HSE06 at r²SCAN's lattice gives a H_i-H_i pair in MgO (charge 0, C3v symmetry, local vibrational mode: the 2nd highest of 4, a hindered rotation of H2, far from harmonic, 2-fold degenerate) (remark: the structure may be metastable in r2SCAN; the structure changed as it relaxed) a harmonic vibrational frequency (78-site supercell, single k-point) of 1634 cm-1. r²SCAN+rVV10 predicts that a C atom (in a molecule with no bond to the surface; bonded to 2 H, O and C) of intact adsorbed EtOH on α-cristobalite SiO2 (101) with silanol number α_OH = 4.9 nm⁻² (single silanols) (surface coverage 0.61 nm⁻²) has a bond distance R(C–H) of 1.09 Å, a bond distance R(C–O) of 1.44 Å, a d(C–C) of 1.51 Å and a vertical position with respect to the top non-H surface atom prior to adsorption of 2.5 Å. ωB97M(2)//PBE0-D3(BJ) predicts that the gas-phase reaction CH3CH(CH3)NHCCH → CH3CHCH3 + CHCNH (remark: not checked against measurements) has a ΔH_rxn at 298 K of 297.6 kJ/mol. r²SCAN on r²SCAN+rVV10 geometries predicts that a free-standing (-111) slab of monoclinic (P21/c) ZrO2 with 6 cation layers (2 Zr of the second cation layer replaced by La, with 1 O vacancy, per 44 Å² cell, no adsorbates) (remark: the same calculation in r2SCAN+rVV10 missed its lab check) has a ΔE_seg referenced to the film's central layers (negative if exothermic) of -0.252 eV per La. transition-state theory on r²SCAN+rVV10 gives the reaction N-H* + Hf(MeCp)2Me(OMe) → N-Hf(MeCp)2(OMe)* + CH4 (Hf(MeCp)2Me(OMe) = methoxo(methyl)bis(methylcyclopentadienyl)hafnium) at a full inhibitor layer of acetylacetone (enol) (bound by Hacac + NH2* → C5H7O2* + NH3; 3.4 per nm²), less one molecule per cell, on amorphous Si3N4 surface with 4.3 NH2 nm⁻² and 4.3 NH nm⁻² (A = 1.16 nm², P = 10 Pa) (remark: not checked against measurements; an unconfirmed saddle; its edge-sharing tetrahedra may be unusually reactive; one patch of a glass that a learned potential made; the separated products may be too high; the slab has a lower form; with estimated vibrations) a log₁₀ of the net reaction rate per surface site (s⁻¹) at 150 °C, side reactions ignored of -21.2, a log₁₀ of the net reaction rate per surface site (s⁻¹) at 250 °C, side reactions ignored of -18.1 and a log₁₀ of the net reaction rate per surface site (s⁻¹) at 350 °C, side reactions ignored of -15.9. CCSD(T)//ωB97X-D3(BJ) predicts that the O⁻ + GeO⁺ ion-pair channel of gas-phase GeO2 under electron impact (remark: not checked against measurements) has a minimum energy thermochemically required for the reaction at 0 K of 12.64 eV. r²SCAN+rVV10//rev-vdW-DF2 predicts that the reaction MoO(NH2)Cl4* → MoO(NH)Cl4* + H* on Mo/N-terminated β-Mo2N(001) (remark: this method puts whole depositions too far uphill; may include the slab's own magnetism) has a surface reaction energy ΔE, each adsorbate in its own cell of 0.44 eV. r²SCAN predicts that Ru (space group P6_3/mmc, No. 194) (under uniaxial compression along [2-1-10], all other stress components relaxed) has a separation r(Ru–Ru) of the neighboring atoms pulled apart most under compression to 10% strain of 2.644 Å and a separation r(Ru–Ru) of the neighboring atoms pulled apart most under compression to 12% strain of 2.655 Å. harmonic transition-state theory on optB88-vdW//rev-vdW-DF2 predicts that the reaction Cu(dmap)* → Cu* + dmap* on Cu(111) (dmap: 1-dimethylamino-2-propoxide) (remark: the same calculation in rev-vdW-DF2 missed its lab check on barriers) has a log10(k_1/s⁻¹), forward step, T = 200 °C of 7.3, a log10(k_1/s⁻¹), forward step, T = 300 °C of 8.2, a log10(k_1/s⁻¹), forward step, T = 400 °C of 8.9 and a log10 of the reverse reaction rate per site in s⁻¹ at unit coverages and 300 °C of 10.7. ωB97M-V//ωB97X-D3(BJ) predicts that the homogeneous gas reaction in which RhH(CO)3 oxidatively adds H2O to afford RhH2(OH)(CO)3 has an Eckart κ(T) for the highest transition state at T = 100 °C of 3, an Eckart κ(T) for the highest transition state at T = 200 °C of 1.9, an Eckart κ(T) for the highest transition state at T = 300 °C of 1.5 and an Eckart κ(T) for the highest transition state at T = 400 °C of 1.4. ωB97M-V//ωB97X-D3(BJ) gives the gas-phase dissociation InH2(hmds)⁺ → InH(hmds) + H⁺ (hmds: bis(trimethylsilyl)amido) (remark: not checked against measurements) a fragmentation energy at 0 K of 8.74 eV. TASK on r²SCAN+rVV10 geometries predicts that a shorted capacitor of polar (Pca21) ZrO2 (001) between Rh(111) electrodes (8 cation planes thick, fcc Rh strained to fit the film, abrupt single-domain model, polarization counted from cubic fluorite) (remark: the same calculation in r2SCAN+rVV10 missed its lab check; includes any change in the interface's bonding) has an electron barrier change ΔΦ_n upon polarization switching (away from the electrode minus toward it) of -0.43 eV. r²SCAN ΔSCF on r²SCAN+rVV10 geometries predicts that a surface Si atom (bonded to 4 Ni and Si, and to F of the adsorbate; 0.1 Å above the adsorbate-free surface's top heavy atom) beside reacted SiF4 (split into F3Si (on Si) and F (on Si)) on clean (010) face of orthorhombic NiSi (Pnma, shortest axis b) (surface coverage 0.89 nm⁻²) (remark: its lab check passed, but had no case like this; the thin slab distorts; the surface is metastable, as it has a lower form; other products may be lower) has a Si 2p3/2 binding energy (referenced to the Fermi level, calibrated to one measured line) of 100.07 eV, a ΔE_B(Si 2p3/2) relative to the substrate line of 0.51 eV, a Si 2p3/2 CLS in the initial-state approximation, relative to the substrate peak of 0.22 eV and a Si 2p3/2 final-state shift vs. the substrate line of 0.29 eV. r²SCAN gives C interstitial solute at the Sigma 3 (112) symmetric tilt grain boundary with [1-10] tilt axis in CsCl-type RuAl (lowest-energy interstitial site, one solute atom per 0.87 nm²) (remark: not checked against measurements; the host has moments that may be an artifact) a segregation energy referenced to an interstitial site in bulk RuAl (negative values favor segregation) of -1.39 eV. a collision-limit estimate on ωB97M-V//PBE0-D3(BJ) gives the gas-phase reaction SiH3Cl → SiH2Cl + H (remark: not checked against measurements) an upper-limit estimate of log10(k_∞ / s⁻¹) at T = 200 °C of -25.4, an upper-limit estimate of log10(k_∞ / s⁻¹) at T = 300 °C of -17.9 and an upper-limit estimate of log10(k_∞ / s⁻¹) at T = 400 °C of -12.7. PBEsol on HSE06 geometries predicts that a N_i-N_i pair in GaN (charge +1, spin 1/2, about C1 symmetry, nucleus: Ga with 4 N at 1.91 to 1.95 Å, 2.73 Å from the atom with the most spin) has an e²qQ/h for ⁶⁹Ga of 13.9 MHz and an integrated spin magnetization in the atom's Voronoi volume of 0.017 electrons. r²SCAN-D4/SMD//B3LYP-D4 with no outer waters gives the aqueous conversion of [CuBr(H2O)3] (distorted tetrahedral, singlet) to [CuBr(H2O)] (linear, singlet) (stoichiometry completed with H₂O(l)) (remark: not checked against measurements) a standard Gibbs free energy change at 25 °C of -11.6 kJ/mol. PBE0-D3(BJ)//ωB97X-D3(BJ) gives the gas-phase dissociative electron attachment e⁻ + SiMe2(nBu) → SiMe(nBu) + CH3⁻ (remark: not checked against measurements) a minimum energy thermochemically required for the reaction at 0 K of 2.91 eV. B2GP-PLYP-D3(BJ)//ωB97X-D3(BJ) predicts that the gas-phase dissociative electron attachment e⁻ + SiF3(OPh) → SiF3 + OPh⁻ (remark: not checked against measurements) has a minimum energy thermochemically required for the reaction at 0 K of 2.32 eV. r²SCAN+rVV10 gives Mo/1T-TiS2 monolayer with one upper-face S monovacancy (one Mo atom, no substrate) (remark: this method missed its lab check) a maximum binding energy over all sites, relative to the free atom (positive = bound) of 4.01 eV, a transition-state energy for penetration relative to the free atom of -2.43 eV, a relative energy of the deepest site (zero: Mo atom in its bulk) of 1.99 eV, an energy of the penetration transition state referenced to bulk Mo of 3.56 eV, an energy at the global minimum site vs. adatom on the pristine sheet of 0.02 eV and an energy relative to an adatom on the pristine sheet at the transition state for passing through of 1.60 eV. optB88-vdW//rev-vdW-DF2 predicts that the reaction CoCp(CO)2(g) + 2 SiH2I2(g) → CoSi2(s) + 5/2 C2H2(g) + 2 CO(g) + 4 HI(g) (remark: this method missed its lab check, putting depositions too far uphill) has an electronic reaction energy ΔE_r of 8.04 eV, a Gibbs reaction energy at 200 °C, all gases at 1 bar each of 3.85 eV, a Gibbs reaction energy at 300 °C, all gases at 1 bar each of 3.08 eV and a Gibbs reaction energy at 400 °C, all gases at 1 bar each of 2.31 eV. LAK with a full core hole on r²SCAN geometries gives an O atom (neighbours Zn at 2.10 Å (which has 6 O), In at 2.11 Å (6 O), In at 2.20 Å (5 O), In at 2.28 Å (6 O)) in amorphous 2:1:2 indium-gallium-zinc oxide (quenched sample no. 4, free of defects, convolved with a 1 eV broadening function, energies calibrated on the observed peak of ZnO) (remark: such values missed their lab check; a learned potential made the glass) an O K-edge XANES onset energy at σ = 0.25 Mb of 531.18 eV, an O K-edge XAS centroid (528–548 eV) of 538.19 eV, an O K-edge XAS peak position (1st of 5 peaks) of 532.5 eV, a position of the 2nd of 5 oxygen K-edge absorption peaks of 535.1 eV, a photon energy at the 3rd of 5 O K-edge absorption maxima of 537.3 eV and a photon energy of the 4th of 5 absorption maxima at the oxygen K edge of 539.3 eV. PBEsol + Landauer transport predicts that the asymmetric 61.9° grain boundary (1 -5 5)/(-7 -1 1) (Σ17) in CsCl-type NiAl (remark: the same calculation in r2SCAN missed its lab check on pure metals' clean boundaries) has a Sharvin-corrected specific resistance of 0.721 fΩ m², an average reflection probability R for electrons incident from the (1 -5 5) grain of 43.6 %, an average reflection probability R for electrons incident from the (-7 -1 1) grain of 41.0 % and an area-normalised Landauer conductance, G/A of 0.5864 ×10¹⁵ S/m². ωB97M-V//PBE0-D3(BJ) in PySCF gives the gas-phase reaction Al(Me-amd)Cl2 → Al(CH3NC(CH3)NCH2)Cl2 + H (Me-amd: N,N'-dimethylacetamidinate) (remark: not checked against measurements) a ΔH_rxn at 298 K of 372.1 kJ/mol.